* trigonal Co3 Fe2 Ga1 (space group P-3m1): DFT-r2SCAN spin polarisation of the current, negative for the minority spin 100 %, lowest plasma frequency of any direction 4.85 eV, highest plasma frequency of any direction 5.62 eV, resistivity times mean free path 15.0 10⁻¹⁶ Ω m², resistivity times mean free path, along the best axis 13.8 10⁻¹⁶ Ω m², resistivity times mean free path, along the worst axis 17.9 10⁻¹⁶ Ω m²
* trigonal ordered AgIn₀.₅Al₀.₅O₂ (10-10) surface (space group P-3m1): DFT-r2SCAN surface energy 0.58 J/m2
* hexagonal Sc1 Ti1 (20-21) surface (space group P-6m2): r2SCAN+rVV10 surface energy 1.60 J/m2
* orthorhombic ordered Cd₀.₂Zn₀.₈Te₀.₈S₀.₂ (space group Imm2): DFT-r2SCAN (remark: no self-trapped carrier was found) hole self-trapping energy 0.00 eV
* tetragonal magnesium indium oxide (space group P4₁22), neutral point defect V_O, O-rich conditions: DFT-r2SCAN defect formation energy 4.14 eV
* BaCoSiO4 (space group P63): HSEsol energy of formation -2.69 eV/atom
* NiAs-type nickel(II) telluride (space group P6₃/mmc): r2SCAN+rVV10 shear modulus 36 GPa, Young's modulus 98 GPa
* orthorhombic Ba2 Lu2 O5 (space group Ima2): r2SCAN+rVV10 net moment 0.00 μB/atom
* monoclinic H1 Rb3 S2 (space group P2₁/c): DFT-HSE06 calculated least direct gap 2.66 eV, calculated band gap with spin-orbit coupling 2.66 eV
* orthorhombic Cu1 Mg1 O4 V1 (space group Cmcm): DFT-r2SCAN bulk modulus 130 GPa
* ThOs2SiC (space group Cmcm), (111) surface: r2SCAN+rVV10 surface energy 2.40 J/m2
* Si2BP (space group I-42d), (102) surface: the study of adsorption in HSE06 (starting from r2SCAN's structures) adsorption energy of O by HSE06 -1.11 eV